monoclinic AgAuBaF6 (C2, monoclinic) was studied in r²SCAN, where its energy above hull (E_hull) equals 73 meV/atom, its cohesive energy per atom equals 3.69 eV per atom, its crystal density equals 5.94 g/cc and its spin-orbit-corrected formation energy per atom equals -2.195 eV per atom. hexagonal B6Hf2W (P6/mmm, hexagonal) was studied in r²SCAN, where its plasma energy equals 6.28 eV, its root-mean-square Fermi velocity equals 7.46 ×10⁵ m/s, its figure of merit ρ_0λ equals 9.77 ×10⁻¹⁶ Ω m², its smallest principal plasma frequency equals 6.16 eV, its maximum Drude plasma frequency equals 6.34 eV and its product of bulk resistivity and mean free path (ρ_0λ) along the optimal axis equals 9.73 ×10⁻¹⁶ Ω m². Within r²SCAN+U, MnPd2F8 (C2/c) is found to have a ΔE to next VB (same spin) of 0.01 eV. Within r²SCAN+U+rVV10, HgCrSbCl6 (P312) is found to have a size of the Sb NMR quadrupolar coupling C_Q of 32.3 MHz, a maximum antimony nuclear quadrupole resonance (NQR) frequency of 9.69 MHz, a Cl-site V_zz of -12.1 ×10²¹ V/m², an electric field gradient asymmetry η at the chlorine nucleus of 0.34, a size of the Cl NMR quadrupolar coupling C_Q of 23.9 MHz and a maximum chlorine nuclear quadrupole resonance (NQR) frequency of 12.2 MHz. Within r²SCAN, trigonal HfLaNi2Si2 (P-3m1, trigonal) is found to have a mean atomic volume of 17.6 Å³ per atom. Within r²SCAN, Na3Ce2PaS6 (C2/m) is found to have a N(E_F) with SOC of 0.72 per eV per atom. Within r²SCAN+rVV10, Y4PSe2 (R-3m) is found to have a plasma energy of 2.49 eV, a root-mean-square Fermi velocity of 3.90 ×10⁵ m/s, a figure of merit ρ_0λ of 33.3 ×10⁻¹⁶ Ω m², a smallest principal plasma frequency of 1.54 eV, a maximum Drude plasma frequency of 2.84 eV and a product of bulk resistivity and mean free path (ρ_0λ) along the optimal axis of 25.6 ×10⁻¹⁶ Ω m². cubic Au4Si (Im-3m, cubic) was studied in HSE06, where its calculated electronic band gap equals 0.00 eV. Within r²SCAN, monoclinic Ag2La4Ru (C2/m, monoclinic) is found to have a L* value of 77, a CIELAB a* of 2, a CIELAB b* of 0.00 and a metric chroma C*_ab of 2. Within r²SCAN+rVV10, tetragonal AgBa2Pd3Sb4 (P-4m2, tetragonal) (remark: metallic, and in good metals electrons carry most of the heat) is found to have a bulk-to-shear modulus ratio of 2.72, a longitudinal elastic wave velocity (v_l) of 3.80 km/s, a transverse sound velocity of 1.89 km/s, an average elastic wave velocity v_m of 2.12 km/s, a Debye temperature θ_D of 216 K and a minimum lattice thermal conductivity of 0.50 W/(m·K). cubic InRu2Ta (Fm-3m, cubic) was studied in r²SCAN, where its elastic tensor component C11 equals 396 GPa, its elastic tensor component C12 equals 165 GPa and its elastic tensor component C44 equals 129 GPa. Within r²SCAN, cubic Al16Pd7Zr6 (Fm-3m, cubic) is found to have a nearest-neighbour Pd–Al distance of 2.52 Å and a nearest-neighbour Zr–Al distance of 2.92 Å. Sc2HfCu4Si4 (Immm) was studied in r²SCAN, where its number of electrons in occupied 3d states per Sc atom equals 2.0, its barycentre of the filled part of the Sc 3d band referenced to the Fermi energy equals -2.62 eV, its number of electrons in occupied 5d states per Hf atom equals 3.2, its barycentre of the filled part of the Hf 5d band referenced to the Fermi energy equals -2.84 eV, its number of electrons in occupied 3d states per Cu atom equals 9.7 and its barycentre of the filled part of the Cu 3d band referenced to the Fermi energy equals -4.12 eV. Within r²SCAN+rVV10, monoclinic InNa2PaTe4 (P2/m, monoclinic) is found to have a nearest-neighbour Pa–Te distance of 3.04 Å, a nearest-neighbour In–Te distance of 3.11 Å and a nearest-neighbour Na–Te distance of 3.20 Å. FrRb3At4 (Cmmm) was studied in r²SCAN+rVV10, where its energy above hull (E_hull) equals 22 meV/atom, its crystal density equals 4.98 g/cc and its spin-orbit-corrected formation energy per atom equals -1.396 eV per atom. Within r²SCAN shifted to the HSE06 gap, monoclinic Ag3CuF8Li3 (C2/m, monoclinic) is found to have a static index of refraction (electronic only) of 1.63, an ion-clamped dielectric constant of 2.64, a n(589 nm) of 1.64, a long-wavelength birefringence of 0.021, a Δn at 589 nm of 0.022 and a reciprocal dispersive power of 46. Mo2FeNi6 (C2/m) was studied in r²SCAN, where its nearest-neighbour Ni–Ni distance equals 2.50 Å, its nearest-neighbour Mo–Ni distance equals 2.51 Å and its nearest-neighbour Mo–Fe distance equals 2.53 Å. rhombohedral Bi2InO6Sc (R3, rhombohedral) was studied in r²SCAN, where its energy spacing of the two uppermost valence bands equals 0.02 eV. orthorhombic GaLi5O4 (Pmmn, orthorhombic) was studied in r²SCAN, where its energy above hull (E_hull) equals 11 meV/atom, its cohesive energy per atom equals 4.30 eV per atom and its crystal density equals 2.94 g/cc. Within r²SCAN+U shifted to the HSE06 gap, NiAu2AlO6 (C2/c) is found to have a static index of refraction (electronic only) of 2.60, an ion-clamped dielectric constant of 6.75, a n(589 nm) of 2.89, a long-wavelength birefringence of 0.500, a Δn at 589 nm of 0.558 and a direct absorption onset at α = 1 μm⁻¹ of 2.35 eV. Within r²SCAN+rVV10, hexagonal CrTe2Y6 (P-62m, hexagonal) is found to have a mean Y Bader volume of 21.7 Å3, a mean Cr Bader volume of 38.4 Å3 and a mean Te Bader volume of 40.7 Å3. orthorhombic Cr2MnNbO8 (Cmmm, orthorhombic) was studied in r²SCAN+U, where its calculated lowest direct bandgap equals 0.24 eV. Within r²SCAN, Y2CoAl8 (P4/mmm) is found to have a plasma energy of 4.50 eV, a root-mean-square Fermi velocity of 6.95 ×10⁵ m/s, a figure of merit ρ_0λ of 17.7 ×10⁻¹⁶ Ω m², a smallest principal plasma frequency of 2.74 eV, a maximum Drude plasma frequency of 5.16 eV and a product of bulk resistivity and mean free path (ρ_0λ) along the optimal axis of 13.8 ×10⁻¹⁶ Ω m². Zr3Al5 (Cmcm) was studied in r²SCAN, where its volume-normalised absorption cross-section of a small spherical particle in water over 400–700 nm equals 13 μm²/μm³ and its volume-normalised absorption cross-section of a small spherical particle in water over 700–1350 nm equals 5.5 μm²/μm³.